Calculated properties

Zr₂SiGeO₈ (I-4m2)
functional: SevenNet-0 (machine-learned potential)
elastic modulus C44: 72.36 GPa
Voigt-Reuss-Hill Poisson ratio ν_VRH: 0.315
longitudinal wave velocity of the polycrystalline aggregate: 7.895 km s⁻¹
shear sound speed (polycrystalline): 4.101 km s⁻¹
Debye temperature derived from elastic moduli: 600.5 K

Al₅AsTe₃Se (Imm2)
functional: DFT (r2SCAN)
average volume per atom: 22.7 Å³/atom